{"compound": "Ir(hfac)(CO)2 adsorbed on Ir(111)", "system": "hfac: hexafluoroacetylacetonate", "method": "r2SCAN+rVV10//rev-vdW-DF2", "remark": "the same calculation in rev-vdW-DF2 missed its lab check on binding energies", "harmonic free energy of adsorption at 10 Pa (200 °C) [eV]": -2.11, "harmonic free energy of adsorption at 10 Pa (300 °C) [eV]": -1.79, "harmonic free energy of adsorption at 10 Pa (400 °C) [eV]": -1.47}
{"compound": "Al(CH2CHCH2)(CH3)2 adsorbed on Al/Co-terminated CoAl(110)", "method": "RPBE//rev-vdW-DF2", "remark": "the same calculation in rev-vdW-DF2 missed its lab check on binding energies; a bond is so stretched that an adsorbate may be little more than its pieces; some starts fell apart, so it may be short-lived", "harmonic free energy of adsorption at 10 Pa (200 °C) [eV]": 0.14, "harmonic free energy of adsorption at 10 Pa (300 °C) [eV]": 0.43, "harmonic free energy of adsorption at 10 Pa (400 °C) [eV]": 0.71}
{"compound": "HCl adsorbed on Mo/Si-terminated tetragonal MoSi2(110)", "method": "optB88-vdW//rev-vdW-DF2", "remark": "the same calculation in rev-vdW-DF2 missed its lab check on binding energies; some starts fell apart, so it may be short-lived", "harmonic free energy of adsorption at 10 Pa (200 °C) [eV]": 0.51, "harmonic free energy of adsorption at 10 Pa (300 °C) [eV]": 0.71, "harmonic free energy of adsorption at 10 Pa (400 °C) [eV]": 0.91}
{"compound": "SiCl3F(ads) on Si-terminated WSi2(112), tetragonal phase", "method": "rev-vdW-DF2", "remark": "this method missed its lab check on binding energies", "harmonic free energy of adsorption at 10 Pa (200 °C) [eV]": 0.81, "harmonic free energy of adsorption at 10 Pa (300 °C) [eV]": 1.05, "harmonic free energy of adsorption at 10 Pa (400 °C) [eV]": 1.28}
{"compound": "Al(CH3)2F/NiAl(110) with mixed Al/Ni termination", "method": "r2SCAN+rVV10//rev-vdW-DF2", "remark": "the same calculation in rev-vdW-DF2 missed its lab check on binding energies", "harmonic free energy of adsorption at 10 Pa (200 °C) [eV]": -0.14, "harmonic free energy of adsorption at 10 Pa (300 °C) [eV]": 0.12, "harmonic free energy of adsorption at 10 Pa (400 °C) [eV]": 0.39}
{"compound": "adsorbed BH2OH on W(110)", "method": "optB88-vdW//rev-vdW-DF2", "remark": "the same calculation in rev-vdW-DF2 missed its lab check on binding energies", "harmonic free energy of adsorption at 10 Pa (200 °C) [eV]": -0.88, "harmonic free energy of adsorption at 10 Pa (300 °C) [eV]": -0.61, "harmonic free energy of adsorption at 10 Pa (400 °C) [eV]": -0.34}
{"compound": "AlH2Cl on Al-terminated Al3Ti(110)", "method": "r2SCAN+rVV10//rev-vdW-DF2", "remark": "the same calculation in rev-vdW-DF2 missed its lab check on binding energies", "harmonic free energy of adsorption at 10 Pa (200 °C) [eV]": -0.85, "harmonic free energy of adsorption at 10 Pa (300 °C) [eV]": -0.59, "harmonic free energy of adsorption at 10 Pa (400 °C) [eV]": -0.34}
{"compound": "surface-bound cyclohexa-1,3-diene on the (211) facet of Rh", "system": "chd: 1,3-cyclohexadiene", "method": "RPBE//rev-vdW-DF2", "remark": "the same calculation in rev-vdW-DF2 missed its lab check on binding energies", "harmonic free energy of adsorption at 10 Pa (200 °C) [eV]": -0.17, "harmonic free energy of adsorption at 10 Pa (300 °C) [eV]": 0.10, "harmonic free energy of adsorption at 10 Pa (400 °C) [eV]": 0.38}
{"compound": "adsorbed BH2N(CH3)2 on Mo(110)", "method": "optB88-vdW//rev-vdW-DF2", "remark": "the same calculation in rev-vdW-DF2 missed its lab check on binding energies", "harmonic free energy of adsorption at 10 Pa (200 °C) [eV]": -1.06, "harmonic free energy of adsorption at 10 Pa (300 °C) [eV]": -0.77, "harmonic free energy of adsorption at 10 Pa (400 °C) [eV]": -0.50}
{"compound": "O2 adsorbed on Ni/Si-terminated NiSi(010) (axes b < a < c)", "method": "r2SCAN+rVV10//rev-vdW-DF2", "remark": "the same calculation in rev-vdW-DF2 missed its lab check on binding energies; some starts fell apart, so it may be short-lived", "harmonic free energy of adsorption at 10 Pa (200 °C) [eV]": -2.21, "harmonic free energy of adsorption at 10 Pa (300 °C) [eV]": -1.96, "harmonic free energy of adsorption at 10 Pa (400 °C) [eV]": -1.72}
{"compound": "Br adatom on the Al-terminated (110) surface of Al3Ta", "method": "RPBE//rev-vdW-DF2", "remark": "the same calculation in rev-vdW-DF2 missed its lab check on binding energies", "harmonic free energy of adsorption at 10 Pa (200 °C) [eV]": -2.07, "harmonic free energy of adsorption at 10 Pa (300 °C) [eV]": -1.88, "harmonic free energy of adsorption at 10 Pa (400 °C) [eV]": -1.68}
{"compound": "CO/TiN(100) with mixed N/Ti termination", "method": "optB88-vdW//rev-vdW-DF2", "remark": "the same calculation in rev-vdW-DF2 missed its lab check on binding energies", "harmonic free energy of adsorption at 10 Pa (200 °C) [eV]": 0.22, "harmonic free energy of adsorption at 10 Pa (300 °C) [eV]": 0.44, "harmonic free energy of adsorption at 10 Pa (400 °C) [eV]": 0.66}
{"compound": "SiH3CH2CHCH2/CoSi(100) with mixed Co/Si termination", "method": "optB88-vdW//rev-vdW-DF2", "remark": "the same calculation in rev-vdW-DF2 missed its lab check on binding energies; some starts fell apart, so it may be short-lived", "harmonic free energy of adsorption at 10 Pa (200 °C) [eV]": -0.66, "harmonic free energy of adsorption at 10 Pa (300 °C) [eV]": -0.37, "harmonic free energy of adsorption at 10 Pa (400 °C) [eV]": -0.07}
{"compound": "CH3CHO on Ni-terminated δ-Ni2Si(100), axes b < a < c", "method": "r2SCAN+rVV10//rev-vdW-DF2", "remark": "the same calculation in rev-vdW-DF2 missed its lab check on binding energies", "harmonic free energy of adsorption at 10 Pa (200 °C) [eV]": 0.13, "harmonic free energy of adsorption at 10 Pa (300 °C) [eV]": 0.38, "harmonic free energy of adsorption at 10 Pa (400 °C) [eV]": 0.62}
{"compound": "surface-bound Si(CH3)3(N(C(CH3)(NCH3))(CH3)) on a (111)-oriented copper substrate", "method": "rev-vdW-DF2", "remark": "this method missed its lab check on binding energies", "harmonic free energy of adsorption at 10 Pa (200 °C) [eV]": 0.54, "harmonic free energy of adsorption at 10 Pa (300 °C) [eV]": 0.85, "harmonic free energy of adsorption at 10 Pa (400 °C) [eV]": 1.15}
{"compound": "C2H4* on Si-terminated TiSi2(021) (C49 phase, cell with a < c < b)", "method": "optB88-vdW//rev-vdW-DF2", "remark": "the same calculation in rev-vdW-DF2 missed its lab check on binding energies", "harmonic free energy of adsorption at 10 Pa (200 °C) [eV]": 0.11, "harmonic free energy of adsorption at 10 Pa (300 °C) [eV]": 0.37, "harmonic free energy of adsorption at 10 Pa (400 °C) [eV]": 0.62}
{"compound": "CH3CHCHC(CH3)O/CoSi2(110) with mixed Co/Si termination", "method": "rev-vdW-DF2", "remark": "this method missed its lab check on binding energies", "harmonic free energy of adsorption at 10 Pa (200 °C) [eV]": -0.64, "harmonic free energy of adsorption at 10 Pa (300 °C) [eV]": -0.32, "harmonic free energy of adsorption at 10 Pa (400 °C) [eV]": -0.01}
{"compound": "PH3 adsorbed on Si-terminated PtSi(011) (axes b < a < c)", "method": "rev-vdW-DF2", "remark": "this method missed its lab check on binding energies", "harmonic free energy of adsorption at 10 Pa (200 °C) [eV]": 0.38, "harmonic free energy of adsorption at 10 Pa (300 °C) [eV]": 0.61, "harmonic free energy of adsorption at 10 Pa (400 °C) [eV]": 0.83}
{"compound": "Al(CH3CH(CH2)CH3)2(hfac) adsorbed on Al-terminated θ-CuAl2(001)", "system": "hfac: hexafluoroacetylacetonate", "method": "optB88-vdW//rev-vdW-DF2", "remark": "the same calculation in rev-vdW-DF2 missed its lab check on binding energies", "harmonic free energy of adsorption at 10 Pa (200 °C) [eV]": -1.39, "harmonic free energy of adsorption at 10 Pa (300 °C) [eV]": -1.05, "harmonic free energy of adsorption at 10 Pa (400 °C) [eV]": -0.72}
{"compound": "SiCl3OC(CH3)(CHC(CH3)(O)) on the Si-terminated NiSi2(111) surface", "method": "optB88-vdW//rev-vdW-DF2", "remark": "the same calculation in rev-vdW-DF2 missed its lab check on binding energies; a lower, chelated state may have been missed", "harmonic free energy of adsorption at 10 Pa (200 °C) [eV]": -0.32, "harmonic free energy of adsorption at 10 Pa (300 °C) [eV]": -0.01, "harmonic free energy of adsorption at 10 Pa (400 °C) [eV]": 0.30}
{"compound": "dmbd adsorbed on Ru(0001)", "system": "dmbd: 2,3-dimethylbutadiene", "method": "r2SCAN+rVV10//rev-vdW-DF2", "remark": "the same calculation in rev-vdW-DF2 missed its lab check on binding energies", "harmonic free energy of adsorption at 10 Pa (200 °C) [eV]": -1.63, "harmonic free energy of adsorption at 10 Pa (300 °C) [eV]": -1.33, "harmonic free energy of adsorption at 10 Pa (400 °C) [eV]": -1.04}
{"compound": "HN(CH3)2/Al3Sc(111) with mixed Al/Sc termination", "method": "optB88-vdW//rev-vdW-DF2", "remark": "the same calculation in rev-vdW-DF2 missed its lab check on binding energies", "harmonic free energy of adsorption at 10 Pa (200 °C) [eV]": 0.07, "harmonic free energy of adsorption at 10 Pa (300 °C) [eV]": 0.31, "harmonic free energy of adsorption at 10 Pa (400 °C) [eV]": 0.55}
{"compound": "SiH3Cl/Ti5Si3(0001) with mixed Si/Ti termination", "method": "RPBE//rev-vdW-DF2", "remark": "the same calculation in rev-vdW-DF2 missed its lab check on binding energies; its magnetic state may differ from rev-vdW-DF2's; the program warned about an electronic state", "harmonic free energy of adsorption at 10 Pa (200 °C) [eV]": -0.46, "harmonic free energy of adsorption at 10 Pa (300 °C) [eV]": -0.20, "harmonic free energy of adsorption at 10 Pa (400 °C) [eV]": 0.05}
{"compound": "CH3I adsorbed on the Si-terminated TiSi(210) surface (b < c < a)", "method": "rev-vdW-DF2", "remark": "this method missed its lab check on binding energies", "harmonic free energy of adsorption at 10 Pa (200 °C) [eV]": 0.20, "harmonic free energy of adsorption at 10 Pa (300 °C) [eV]": 0.42, "harmonic free energy of adsorption at 10 Pa (400 °C) [eV]": 0.64}